We ran DFT (r2SCAN) on InNiO3 in R3c and found that its energy of formation is -1.4 eV per atom.
We ran DFT-PBEsol on Sr2PbO4-type dicadmium stannate and found that its energy of formation is -1.4 eV per atom.
We ran DFT (r2SCAN) on MnFe4Ni5 in P4/m and found that its energy of formation is -0.1 eV per atom.
When ScTa4Fe5 in P4/mmm is calculated with PET-OMat-S (machine-learned potential), the energy of formation is -0.2 eV per atom.
When Pb6Se5S in P-62m is calculated with hybrid DFT (HSE06), the energy of formation is -0.5 eV per atom.
When RuNbO4 in P-421m is calculated with hybrid DFT (HSE06) (remark: doubtful: it includes the strain energy of another functional's geometry), the energy of formation is -2.0 eV per atom.
When Ba4Pb2Bi5 in P2/m is calculated with r2SCAN+rVV10+SOC (remark: doubtful: it includes the strain energy of another functional's geometry), the energy of formation is -0.8 eV per atom.
We ran DFT (r2SCAN) on La4OsRhFe2Si8 in Cm and found that its energy of formation is -0.7 eV per atom.
We ran rev-vdW-DF2 on TiSn2TaS8 in P2/m and found that its energy of formation is -0.9 eV per atom.
We ran OFR2 on YB2C2 in I4/mcm (remark: doubtful: it includes the strain energy of another functional's geometry) and found that its energy of formation is -0.5 eV per atom.
When SrScAgTe3 in P21/m is calculated with DFT-PBEsol, the energy of formation is -1.1 eV per atom.
When delta′-strontium metasilicate is calculated with r2SCAN+D4 (remark: doubtful: it includes the strain energy of another functional's geometry), the energy of formation is -3.3 eV per atom. When SrSiO3 (C2/c) is measured, the formation enthalpy is -1633.9 kJ/mol, or -3.3868 eV/atom (298 K).